{"compound": "free-standing (100)-oriented anatase TiO2 film (I41/amd, 8 cation layers thick)", "system": "2×1 cell, 2 × (3 O replaced by 2 N) on each face per 72 Å² cell", "method": "LDA on r2SCAN+rVV10 geometries", "remark": "not checked against measurements; these methods wrongly put other TiO2 phases below rutile", "energy relative to bulk rutile (P42/mnm) and free NH3 and H2O at 0 K [meV per cation]": 826.3, "bulk energy of the corresponding polymorph with respect to rutile (P42/mnm) [meV per cation]": -35.8}